Simulation summary

MoSnZr₂Te₈ (P2/m); rVV10 (remark: not the ground state; doubtful: the cell and its end members may not have kept one structure); mixing energy relative to ZrMoTe₄ and ZrSnTe₄ in the P21/m structure 32.28 meV per atom